Calculated properties

When NaLiSrBr₄ in Cm is calculated with r²SCAN+D3(BJ)-ATM (remark: doubtful: the cell and its end members may not have kept one structure), the energy of mixing ΔE_mix (reference states: Li₂SrBr₄ and Na₂SrBr₄, both in space group C2/m) is 9.481 meV per atom.